Computed values

Q: What does HSE06@PBE give for SbTaCl8 (space group Cmmm)?
A: The calculated band gap is 2.06 eV.

Task: estimate the vdW-DF-cx result for Al3N2Sb (space group P3m1).
Answer: calculated band gap 0.00 eV

Task: estimate the DFT-PBE result for MgCdGe2O6 (space group R3).
Answer: calculated band gap 2.30 eV

Task: estimate the DFT-PBEsol result for Cu2SSe (space group P3m1) (ε_biax = -1% in the (0001) plane).
Answer: calculated band gap 0.00 eV